With r²SCAN, we obtain for ScHfN2 (Fd-3m) a formation energy from the elements of -2.11 eV/atom.
With r²SCAN, we obtain for HgBe3Te4 (I-42m) a formation energy from the elements of -0.36 eV/atom.
Calculations on BeZnSi (F-43m) with r²SCAN yield a formation energy from the elements of 0.24 eV/atom.
With r²SCAN, we obtain for Lu7Pd2Te2 (Imm2) a formation energy from the elements of -0.88 eV/atom.